Simulation summary

| Formula | Case | Functional | Remark | ²⁷Al isotropic hyperfine coupling constant [MHz] | b(²⁷Al) = (A_∥ − A_iso)/2 [MHz] |
|---|---|---|---|---|---|
| 2H-AlN | Sc-B pair (Sc_Al–B_Al), charge -1, spin 1/2, about C1 symmetry, nucleus: Al with 4 N at 1.90 to 1.94 Å, 2.84 Å from the atom with the most spin | DD-PBE0 on HSE06 geometries | the isotropic part lacks core polarization | 24.1 | 7.91 |